1. rhombohedral In4NPAs2 (space group R3m, #160), -2% uniaxial strain along [1-100]: HISS energy relative to the unstrained cell 2.502 meV/atom, uniaxial stress, positive in tension -1.761 GPa
2. rhombohedral CaLaAsTe (space group R3m, #160): r2SCAN+D3(BJ) formation energy -1.85 eV per atom